Within r2SCAN, Ru$_{6}$Nb$_{7}$B$_{8}$ [P6/m] is found to have a SC gap of 0.38 meV, a relative spread of SC gap values of 22 %, a London length λ$_{L}$ of 95 nm, a ξ of 97 nm, a Sommerfeld constant γ including the electron-phonon factor (1 + λ) of 32 mJ/(K² mol of formula units) and a D(E$_{F}$) including both spins of 0.42 per eV per atom. Within r2SCAN, Ta$_{2}$La$_{2}$O$_{7}$F$_{2}$ [C2/m] is found to have a specific heat c$_{v}$ at 298 K of 0.330 J/g·K. Within r2SCAN+SOC, conduction electrons in MoLa$_{6}$O$_{12}$ [R$\bar{3}$] (remark: The electrons are so heavy that they may hop rather than move in bands, which the calculation assumes) is found to have a thermopower at 300 K for a doping level of 1e+18 cm⁻³ of -756 uV/K, a thermopower at 300 K for a doping level of 1e+19 cm⁻³ of -558 uV/K, a thermopower at 300 K for a doping level of 1e+20 cm⁻³ of -359 uV/K and a thermopower at 300 K for a doping level of 1e+21 cm⁻³ of -153 uV/K. MoMg$_{3}$N$_{4}$ [Pmn2$_{1}$] was studied in r2SCAN, where its elastic stiffness constant C$_{11}$ equals 224 GPa, its elastic stiffness constant C$_{12}$ equals 102 GPa, its elastic stiffness constant C$_{13}$ equals 92.9 GPa, its elastic stiffness constant C$_{22}$ equals 222 GPa, its elastic stiffness constant C$_{23}$ equals 92.1 GPa and its elastic stiffness constant C$_{33}$ equals 157 GPa.